Simulation summary

Nb2CN (No. 44) (+1.5% biaxial strain in the (001) plane) was studied in r2SCAN+rVV10, where its calculated band gap equals 0.0 eV.

Within GGA-PBE, ScInN2 (No. 166) is found to have an elastic constant C33 of 339.5 GPa, an elastic constant C44 of 76.91 GPa, a Poisson's ratio (Hill average) of 0.263, a longitudinal speed of sound in a polycrystal of 7.026 km/s, a transverse speed of sound in a polycrystal of 3.982 km/s and an elastic Debye temperature of 571.3 K.

Within GGA-PBEsol, Be2YNbSi2 (No. 164) (+2% biaxial strain in the (0001) plane) is found to have a density of states within about 0.2 eV of the Fermi level of 0.217 states/eV per atom, an energy relative to the unstrained cell of 10.19 meV/atom and a mean in-plane stress, positive in tension of 5.540 GPa.

Within PBE+D3(BJ), anti-Ruddlesden-Popper Ca4Sb2O (I4/mmm) (-0.8% biaxial strain in the (001) plane) is found to have a mean electron effective mass of 0.18 electron masses.

Within PET-MAD-S 1.6 (machine-learned potential), Nb3Mo3PtAl (Pmm2) (-0.75% biaxial strain in the (100) plane) is found to have an energy relative to the unstrained cell of 2.221 meV/atom and a mean in-plane stress, positive in tension of -2.940 GPa.

Within GGA-PBEsol, a sheet of GaTe is found to have a lowest optical phonon at the zone centre (negative if imaginary) of 43.67 cm⁻¹.

Fe4Co3Ni (P4/mmm) was studied in GGA-PBE, where its lattice constant a equals 4.024 Å, its lattice constant c equals 5.674 Å, its density equals 8.292 g/cm³ and its mean distance to the nearest neighbour equals 2.458 Å.

InGaN2 (No. 156) was studied in GFN1-xTB (tight binding), where its volume equals 15 Å³ per atom.